Compound  System  Theory  Remark  Result
tellurium substituted for phosphorus at the interface of In0.5Al0.5P grown on In0.5Ga0.5P(001)  1.55 × 10¹⁴ atoms per square centimeter  r²SCAN  -  interface segregation energy with respect to a bulk-like site in In0.5Ga0.5P 0.04 eV; interface segregation energy with respect to a bulk-like site in In0.5Al0.5P -0.10 eV; ΔE for solute transfer (bulk In0.5Ga0.5P → bulk In0.5Al0.5P) 0.14 eV
rhombohedral B6As(10-11) covered by cubic TaIr3(110)  -  r2SCAN+rVV10 with HSE06 band edges  this method failed a lab check: a barrier's change between two metals on one substrate  electron Schottky barrier 1.79 eV; hole Schottky barrier 1.61 eV
TiSi2(010) (Cmcm)/tetragonal AgInTe2(110) stack  -  r2SCAN+rVV10  this method failed a lab check: work of separation  work per unit area to separate the interface into two free surfaces 1.36 J/m2
1L SnS2 supported on Ta(100)  -  r2SCAN+rVV10  the sheet didn't stay whole  unrelaxed work of adhesion 8.808 J/m2; equilibrium interlayer distance d_eq 1.252 Å; work function Φ of the contact 3.927 eV; ΔE_vac on adding the sheet 1.765 eV
orthorhombic Si2CN4(100) covered by tetragonal Mo5Ge3(110)  -  r2SCAN+rVV10 with HSE06 band edges  this method failed a lab check: a barrier's change between two metals on one substrate  electron Schottky barrier 3.06 eV; hole Schottky barrier 2.70 eV
LaIr2/Si(110) stack  -  r²SCAN  -  interfacial energy per unit area (γ_int) -0.18 J/m2
N in place of C at the interface of Ti(0001) on 4H-SiC(0001)  3.05×10¹⁴ per cm²  r²SCAN  an idealized interface; this method failed its lab check on Si and Ge  relative energy of the dopant on a bulk-like C site in 4H-SiC, referenced to the main interface site 0.95 eV; substitutional impurity energy on the C site in the sixth atomic layer of 4H-SiC, relative to the main interface site 0.77 eV; energy difference with respect to the main interface site for an impurity on an C lattice site in the fourth atomic plane of the 4H polytype of SiC 0.48 eV; E(X_C, second atomic layer, 4H-SiC) − E(main interface site) 0.00 eV
cubic YPt2(100)/tetragonal Sr2ZnN2(001) stack  -  r2SCAN+rVV10  -  smallest cross-interface atomic separation 2.05 Å; interfacial dipole 3.00 eV
ScPd2Ga on AlP(001)  -  r²SCAN  -  interfacial energy per unit area (γ_int) 0.32 J/m2
Tl(0001) on a diamond-type C(110) substrate  -  r2SCAN+rVV10  -  interlayer distance at the interface 2.14 Å
tetragonal Ba2ZrO4(110)/monoclinic Ta2O5(100) stack  -  r2SCAN+rVV10  -  work per unit area to separate the interface into two free surfaces 1.51 J/m2; smallest cross-interface atomic separation 1.95 Å; interfacial dipole -2.06 eV
ZnTe0.5Se0.5–CdTe0.0625S0.9375 heterointerface, (001) orientation, at the in-plane lattice constant of InP  -  HSE06 with spin–orbit coupling  -  CBM of CdTe0.0625S0.9375 relative to ZnTe0.5Se0.5 -0.942 eV; VBM of ZnTe0.5Se0.5 relative to CdTe0.0625S0.9375 0.794 eV; theoretical bandgap of ZnTe0.5Se0.5 1.938 eV; theoretical bandgap of CdTe0.0625S0.9375 1.790 eV
cubic Li2Se(111) with a cubic SrN2O6(111) overlayer  -  r2SCAN+rVV10 with HSE06 band edges  -  VBM of SrN2O6 relative to Li2Se -4.68 eV; CBM of SrN2O6 relative to Li2Se -2.58 eV
Mo2C/GaAs(110) stack  -  r2SCAN with HSE06 band edges  this method failed a lab check: a barrier's change between two contacts on one III–V crystal; this method failed a lab check: a barrier's change between two nitrides or other such compounds on Si or Ge  electron Schottky barrier 0.31 eV; hole Schottky barrier 0.91 eV
orthorhombic BaZnF4(010)/rhombohedral CuAlO2(01-12) stack  -  r2SCAN+rVV10  -  work per unit area to separate the interface into two free surfaces 0.98 J/m2; smallest cross-interface atomic separation 1.89 Å; interfacial dipole -1.43 eV
amorphous Ho0.6Hf0.4O1.7/GaN  -  dielectric-dependent PBE0  a learned potential made the glass; 4f levels left out  theoretical E_g of the dielectric 6.016 eV
Ga(010) on a baddeleyite-type ZrO2(111) substrate  -  r2SCAN+rVV10  this method failed a lab check: a work of adhesion's change between two substrates  reversible work per unit area to separate the interface into two free surfaces 0.71 J/m2; interfacial work of adhesion (bounded above by 2γ of the metal) 0.71 J/m2; contact angle θ 118 °
P4/mmm FeNi(001) on I41/a SrWO4(001)  -  r2SCAN+rVV10  this method failed a lab check: work of separation  work per unit area to separate the interface into two free surfaces 0.89 J/m2
tetragonal ZrS(001)/hexagonal TaB2(10-12) stack  -  r2SCAN+rVV10  -  work per unit area to separate the interface into two free surfaces 1.84 J/m2; smallest cross-interface atomic separation 2.41 Å; contact potential -0.73 eV
orthorhombic ZrO2(110) covered by monoclinic Ta6S(100)  -  r2SCAN+rVV10 with HSE06 band edges  this method failed a lab check: a barrier's change between two metals on one substrate  electron Schottky barrier 1.18 eV; hole Schottky barrier 4.32 eV
P21 HfZrO4(001) on Fm-3m Ni(100)  -  r2SCAN+rVV10  an idealized interface; this method failed its lab check  inverse interfacial capacitance density in the static limit 1.1 m²/F; interface contribution to EOT (relaxed ions) 0.4 Å
CuHf on amorphous HfO2  -  r²SCAN  a learned potential made the glass  vacuum work function of the separated metal slab 3.651 eV; unrelaxed W_sep 3.359 J/m2
Yb/Ge(110) stack  -  r2SCAN with HSE06 band edges  -  electron Schottky barrier 0.51 eV; hole Schottky barrier 0.15 eV
Pb(111) on a LaOBr(001) substrate  -  r2SCAN+rVV10 with HSE06 band edges  -  electron Schottky barrier 1.27 eV